r²SCAN+rVV10 run on methylated a-SiO2 representing SiOCH, with surface densities of 2.8 nm⁻² for Si-CH3 and 1.4 nm⁻² for OH, reaction O-H* + Ir(MeCp)(chd) → O-Ir(MeCp)(chd·H)* (Ir(MeCp)(chd) = (1,3-cyclohexadiene)(methylcyclopentadienyl)iridium), 1.45 nm² supercell (remark: one patch of a glass that a learned potential made; the slab may have a lower form) finished: Bader charge of the reacting O atom at the transition state = -1.58 e, Bader charge of the reacting H atom at the transition state = 0.15 e, Bader charge of the reacting Ir atom at the transition state = 0.73 e, Bader charge of the reacting C atom at the transition state = -0.05 e